{"formula": "Cd2SnSe3S", "sg": "Cm", "case": "[001] axis strained uniaxially by +3.6%", "xc": "r2SCAN meta-GGA", "hole effective mass (harmonic mean over directions) [mₑ]": 0.482, "energy relative to the unstrained structure [meV per atom]": 4.294, "uniaxial stress (+ tensile, − compressive) [GPa]": 1.425}
{"formula": "HfSi6C3Ge4", "sg": "R3m", "xc": "r2SCAN meta-GGA", "D_calc [g/cc]": 4.690, "mean nearest-neighbour (NN) spacing [Å]": 2.105, "a-axis length [Å]": 3.606, "lattice parameter c [Å]": 63.54, "Hf-site bond length averaged over the 3 nearest neighbours [Å]": 2.170}
{"formula": "SrZrTeO6", "sg": "P312", "case": "at 9 GPa", "xc": "r2SCAN meta-GGA", "volume per atom [Å^3/atom]": 13.6}
{"formula": "D022 NbPd3", "sg": "I4/mmm", "xc": "WC", "calculated energy gap [eV]": 0.00}